Formula, Space group, Functional, Least direct gap within one spin by G0W0 from HSE06 [eV], Splitting of the conduction edge between the spins by G0W0 from HSE06 [eV], Band gap by G0W0 from HSE06 [eV], Splitting of the valence edge between the spins by G0W0 from HSE06 [eV]
FeZnO2, No. 38, G₀W₀@HSE06, 1.37, 0.00, 1.25, 0.00